Computed values

Pd6CuAl2 (P42/mnm); DFT-r2SCAN; ρλ along the worst axis: 12.2 ×10⁻¹⁶ Ω m²
tetragonal scandium digermanide (I4₁/amd); DFT-r2SCAN; ρλ along the worst axis: 33.9 ×10⁻¹⁶ Ω m²
Ca2CoSn2 (C2/m); DFT-r2SCAN; ρλ along the worst axis: 46.2 ×10⁻¹⁶ Ω m²
orthorhombic Ni₃CoSe₂S₂ (Cmm2); DFT-r2SCAN; ρλ along the worst axis: 20.5 ×10⁻¹⁶ Ω m²; spin polarization of the current: 42 %
orthorhombic BaSrIr₂ (Amm2); DFT-r2SCAN; ρλ along the worst axis: 48.1 ×10⁻¹⁶ Ω m²
hexagonal ScNiSn (P-62m); DFT-r2SCAN; ρλ along the worst axis: 178 ×10⁻¹⁶ Ω m²
tetragonal Ti₅MoAl₂ (I4/mmm); DFT-r2SCAN; ρλ along the worst axis: 28.0 ×10⁻¹⁶ Ω m²
rhombohedral Ni₂RuPdAl₄ (R-3m); DFT-r2SCAN; ρλ along the worst axis: 18.7 ×10⁻¹⁶ Ω m²
MoCr (Imma); DFT-r2SCAN; ρλ along the worst axis: 18.9 ×10⁻¹⁶ Ω m²
hexagonal LaPd₄Al₆ (P-6m2); DFT-r2SCAN; ρλ along the worst axis: 20.3 ×10⁻¹⁶ Ω m²
Lu2Sc3S6 (C2/m); DFT-r2SCAN; ρλ along the worst axis: 19.1 ×10⁻¹⁶ Ω m²
tetragonal Ag₂Zn₅Ga (I4mm); DFT-r2SCAN; ρλ along the worst axis: 16.6 ×10⁻¹⁶ Ω m²